First-principles data

Crystal; Symmetry; Case; Theory; Computed band gap [eV]
InScN2; P-4m2; -1% biaxial strain in the (001) plane; GW (G0W0 from PBE); 2.05
RbLiTa2O6; No. 155; -; HSE06 hybrid DFT; 3.68
TaTi3Si4; Pmmm; +0.8% uniaxial strain along [100]; DFT (PBEsol); 0.00
GeSiN2O; No. 4; (100)-plane biaxial strain: +0.75%; HSE06@PBE; 5.07
Rb2PdI6; No. 225; +3% strain applied along the [111] axis; DFT-LDA; 0.00
Li2VSe2; No. 115; sheared by +6.75% between the [001] and [100] axes; HSE06 hybrid DFT; 0.00
Ni3Fe; R-3m; -1% biaxial strain in the (0001) plane; DFT (PBEsol); 0.00
GaAlN2; No. 8; -; GLLB-SC; 4.66
Ti2TaNbAl12; Pmmm; -; LAK; 0.00
ScTaO4; No. 36; pressure: 5 GPa; r2SCAN meta-GGA; 4.29
NiHI; No. 194; uniaxially strained by +1.5% along [0001], zero transverse strain; DFT (PBE); 0.00
Pt3SSe5; P3m1; +1.5% biaxial strain in the (0001) plane; r2SCAN+rVV10; 0.00
NaLiTe; No. 62; -; HSE06@PBE; 3.21
Mo3TiS8; P-6m2; -; r2SCAN+rVV10; 0.00
W3MoS3Se5; No. 8; (100)-plane biaxial strain: +1.6%; HSE06@PBE; 1.12
ScSi2NbO8; I-4m2; -; RPBE; 2.79